r2SCAN meta-GGA run on RbTlO2 in R-3m finished: r2SCAN-calculated ε_inf = 4.67
r2SCAN meta-GGA run on Ti2Ag2Al in I4/mmm finished: signed distance to the hull of all other phases (positive above) = 131 meV per atom, E_coh per atom = 3.82 eV/atom, D(E_F) = 0.21 per eV per atom